Simulation summary

| Crystal | Symmetry | Case | expt. | Theory | Remark | Result |
|---|---|---|---|---|---|---|
| ordered PbS0.25Te0.75 | C2/m | uniaxial strain ∥ [010]: -0.75% | - | PBEsol | - | lowest optical phonon at the zone centre (negative if imaginary) 37.31 cm⁻¹ |
| HfIrCu4 | F-43m | - | - | SCAN | - | density of states within about 0.2 eV of the Fermi level 0.729 states/eV per atom |
| tetragonal Fe2B | I4/mcm | at 4 GPa | Fe2B (I4/mcm) at ambient pressure: saturation moment per atom = 1.27 μB (0 K, absolute saturation) | r²SCAN+rVV10 | - | net moment 1.52 μB/atom |
| RbCsI2S6 | Pm | - | - | r2SCAN | - | energy of formation -0.13 eV/atom |
| ScRhCuAu | Pmmm | on the lattice of ScRhPtAu | - | HSEsol | - | calculated band gap 0.00 eV |
| RuAuZn2 | P4/mmm | - | - | r2SCAN | without LO-TO splitting | top optical phonon 227 cm-1 |
| GeSe | Cmcm | lattice fixed to that of GeTe | - | vdW-DF-C09 | doubtful: it relaxed to a cell whose proportions differ from the given one's by over 8% | lowest optical phonon at the zone centre (negative if imaginary) 24.60 cm⁻¹ |
| BaZnOSe | P3m1 | - | - | HISS+SOC | - | volume 22.8 Å³/atom |
| half-Heusler TiIrAs | F-43m | at 2 GPa | - | PBEsol+DMFT | - | calculated band gap 0.95 eV |
| Al6TeO12 | R-3 | - | - | LDA+U | - | hole mass (harmonic mean over directions) 1.120 m_e |
| TaMoCo2 | Cmmm | - | - | MACE-MPA-0 (machine-learned potential) | without LO-TO splitting | top optical phonon 206 cm-1 |
| RuGa2 | Fddd | biaxially strained by +1% in the (100) plane | - | LDA | doubtful: the gap is so narrow that the bands may be crossed or inverted | calculated smallest direct gap 1.037 eV |
| Mg2Ge2PBi3 | C2 | sheared by +4.5% between the [001] and [010] axes | - | HSE06 | - | calculated smallest direct gap 0.241 eV |
| BiNbO4 | P2/c | - | BiNbO4 (phase not stated): band gap = 3.5 eV | TASK | - | calculated band gap 2.93 eV |
| Zr2Ge | I4/mcm | - | - | r2SCAN | - | density of states within about 0.2 eV of the Fermi level 0.437 states/eV per atom |
| Y4PdZn2Al | R-3m | - | - | BEEF-vdW | - | calculated band gap 0.00 eV |